DFT results

When Li2RhPt (P-6m2) is calculated with r²SCAN+rVV10, the total magnetic moment per atom is 0.06 Bohr magnetons per atom.

When Cd4AlPS4 (I-4) is calculated with DFT-r2SCAN, the DOS effective mass of electrons mde is 0.17 m_e, the electron effective mass in the lightest direction is 0.17 m_e, the largest principal value of the conduction-band effective mass tensor is 0.18 m_e, the CB to CB+1 separation ΔE at the CBM k-point is 2.87 eV, the hole density-of-states effective mass is 4.18 m_e and the hole effective mass in the lightest direction is 1.65 m_e.

When ThCu2Si2 (I4/mmm) is calculated with DFT-r2SCAN, the electron-phonon resistivity at 300 K is 24.8 μΩ cm.

We ran r²SCAN, of the electrons alone, at long wavelengths on potassium tetrafluoroaluminate (Pnma) and found that its refractive index is 1.343 and its optical anisotropy Δn is 0.012.

When cubic perovskite cesium calcium bromide (Pm-3m) (temperature: 300) is calculated with self-consistent phonons (a learned potential corrected by PBEsol, on DFT's structure as the potential relaxed it when warm), the lowest static phonon frequency in the supercell at 300 K from SCPH with a PBEsol-corrected machine-learning potential is -3 1/cm, the static ω_min of the cell-doubling modes (SCPH, 300 K, PBEsol-corrected potential) is -3 1/cm, the static SCPH frequency of the lowest Γ-point optical mode at 300 K with a PBEsol-corrected potential is 38 1/cm, the lowest static ω_opt(Γ) if that mode is polar (SCPH, 300 K, PBEsol-corrected potential) is 38 1/cm, the anharmonicity measure σ^A at 300 K (SCPH, structure relaxed with a PBEsol-corrected MLIP) is 0.40 and the volume per atom at 300 K (SCPH, PBEsol-corrected ML potential) is 36.74 Å3/atom.

When MgCdGa (F-43m) is calculated with isotropic Eliashberg theory in PBEsol, the superconducting transition temperature from isotropic Eliashberg theory is 0.0 K.

When Hg3Mo2O8 (C2/m) is calculated with r²SCAN+D4, the volume is 17.4 Å3/atom.

When Li7B2 (P-3m1) is calculated with anisotropic Eliashberg theory in PBEsol, the superconducting transition temperature from anisotropic Eliashberg theory is 26.4 K.

We ran time-dependent LDA on LiMg2AlS4 (I-4) and found that its main EELS peak energy (TDDFT) is 16.9 eV.

We ran r²SCAN, from the optical spectrum on RbPt2B2 (C2/m) and found that its Drude plasma energy ħω_p is 3.38 eV.

When beta-LiAlSiO4 (P6_422) is calculated with DFT-HSE06, the calculated direct gap Eg^dir is 6.65 eV.

When Sr2Cu2I (R-3m) is calculated with DFT-r2SCAN, the ΔHf is -0.67 eV atom⁻¹.